Computed values

DFT-r2SCAN predicts that the Pd-Cu-In compound Pd9CuIn2 [#123] has a density of states within about 0.4 eV of the Fermi level of 0.773 states/eV per atom.
DFT-r2SCAN predicts that the (11-20) surface of CdHg2Zn2Se5 [R3m] (6.3 Å film) has an electron affinity of 4.22 eV.
r²SCAN+D3(BJ) predicts that the (11-20) face of zirconium tantalum niobium nitride (ZrTa2NbN4) [#187] (t_film = 6.0 Å) has a density of states within about 0.2 eV of the Fermi level of 0.513 states/eV per atom.
DFT-PBEsol gives As3Bi5Se12 [#6] (remark: doubtful: it relaxed to a cell whose proportions differ from the given one's by over 8%) a mean electron effective mass of 0.26 m_e.